Al3GaMg2O8 (space group R3m, no. 160), neutral antisite Al on the Mg sublattice (4-fold site), vs. pure elements, 56 atoms/cell by PBEsol => E_form 0.71 eV
AgHfZr4 (space group P4/mmm, no. 123), neutral C interstitial, vs. pure elements, 24 atoms/cell by r²SCAN+rVV10+SOC => E_form -2.00 eV
AsBa2GaPd6 (space group R-3m, no. 166), neutral Pd vacancy, vs. pure elements, 30 atoms/cell by PBEsol => E_form 1.01 eV
Mg2Ni3In3 (space group P63/mcm), neutral Ni-on-Mg antisite, 32-atom cell, from the pure elements by r²SCAN+rVV10 => E_form 0.52 eV
GeV7 (space group I4/mmm, no. 139), neutral Ge vacancy, Ge-rich case, periodic cell with 32 atoms by PET-OMAD-S (machine-learned potential) => E_form 3.72 eV
Y4Rh3Au (space group P4/mmm), neutral Y vacancy (14-fold site), 32-atom cell, from the pure elements by r2SCAN => E_form 3.10 eV
ScAgTe2 (space group P2/m), neutral Ag-on-Te antisite (site 2 of 2), 32-atom cell, from the pure elements by WC (remark: doubtful: it includes the strain energy of another functional's geometry) => E_form 1.96 eV
PdSbSr (space group I41md, no. 109), neutral Sb vacancy, vs. pure elements, 30 atoms/cell by PET-OMat-S (machine-learned potential) => E_form 2.32 eV
MgRh8Y3 (space group Cm, no. 8), neutral Rh vacancy (site 1 of 4), vs. pure elements, 36 atoms/cell by PBEsol => E_form 1.95 eV
Al8CaNi4 (space group C2/m, no. 12), neutral antisite Ca on the Ni sublattice, vs. pure elements, 26 atoms/cell by HSE06 (remark: doubtful: it includes the strain energy of another functional's geometry) => E_form 5.00 eV
SeSnSrTe (space group Pmm2, no. 25), neutral antisite Sn on the Te sublattice, vs. pure elements, 32 atoms/cell by PBEsol (remark: doubtful) => E_form 2.62 eV
As4Ga8PSb3 (space group Cm, no. 8), neutral antisite Sb on the Ga sublattice (site 5 of 8), vs. pure elements, 32 atoms/cell by r²SCAN+D3(BJ)-ATM => E_form 2.18 eV
CaCo3V4O12 (space group Im-3), neutral V vacancy, 40-atom cell, from the pure elements by LDA (remark: doubtful: it includes the strain energy of another functional's geometry) => E_form 6.05 eV
GeNi5Pt3Si3 (space group Pm, no. 6), neutral Pt vacancy (10-fold site), vs. pure elements, 24 atoms/cell by TM (remark: doubtful: it includes the strain energy of another functional's geometry) => E_form 1.58 eV
GeRhTe3, neutral antisite Ge on the Te sublattice in a sheet, vs. pure elements, 30 atoms/cell by HSE06 (remark: doubtful: it includes the strain energy of another functional's geometry) => E_form 0.99 eV
GaIn6N8Sc (space group C2/m, no. 12), neutral antisite Sc on the In sublattice (site 3 of 3), vs. pure elements, 32 atoms/cell by PET-MAD-S 1.6+D3(BJ) (machine-learned potential) => E_form -4.32 eV